LAK ΔSCF on r²SCAN geometries predicts that a Zn atom (neighbours O at 1.96, 2.11, 2.15, 2.18 and 2.18 Å; nearest metal Ga at 2.84 Å; 2.64 Å from the defect) at interstitial H (charge +1; as a hydroxyl; nearest metals Zn at 2.4 Å, Ga at 2.4 Å, In at 2.4 Å, Zn at 2.6 Å and In at 2.7 Å) in amorphous In-Ga-Zn oxide (In:Ga:Zn = 2:1:3) (remark: not checked against measurements; a learned potential made the glass; includes a lasting rearrangement of the glass; without the cell's charged background, about 0.2 eV higher per unit of positive charge) has a Zn 2p BE shift vs. mean Zn BE of the defect-free film of 0.42 eV.